Calculated properties

Formula	Space group	Method	Remark	Formation energy from the elements [eV/atom]
Mg3HgO4	P-4m2, tetragonal	HSE06	-	-2.02
CsNaCdS2	I-4m2	PBEsol	-	-0.97
GaHg2CuTe4	I-42m, tetragonal	optPBE-vdW	-	-0.16
Ta2AgAl	I4/mmm	SCAN	-	-0.03
MgSiPAs	I2_12_12_1, orthorhombic	optB88-vdW	doubtful: it includes the strain energy of another functional's geometry	-0.41
TiLa2SrO6	R-3, rhombohedral	r²SCAN	-	-3.46
Ca4Po3Te	Pm-3m, cubic	r²SCAN	-	-1.71
Sn2Si3C3	Pm	HSE06	-	0.42